Calculated properties

PBEsol on HSE06 geometries gives Ca incorporated on the Y sublattice adjacent to Hf incorporated on the Y sublattice in bixbyite yttrium oxide (charge -1, spin 1/2, on the Y site with 6 O at a mean 2.28 Å and the Y site with 6 O at a mean 2.28 Å, about C1 symmetry, nucleus: Y with 6 O at 2.24 to 2.38 Å, 3.79 Å from the atom with the most spin) (remark: hardly checked against measurements for such a metal; the orbital term is left out, and may be large; the isotropic part lacks core polarization) a ⁸⁹Y isotropic hyperfine coupling constant of -22.5 MHz and an axial component b of the ⁸⁹Y hyperfine tensor (where A∥ = a + 2b) of -2.36 MHz.